Simulation summary

[r²SCAN on r²SCAN+rVV10 geometries] 6-cation-layer rutile (P42/mnm) TiO2(101) slab in vacuum, 2×1 in-plane cell, uptake of 2 HCl per face per 50 Å² (remark: not checked against measurements; these methods wrongly put other TiO2 phases below rutile): excess energy over bulk rutile (space group P42/mnm) and isolated HCl at 0 K = 62.9 meV per cation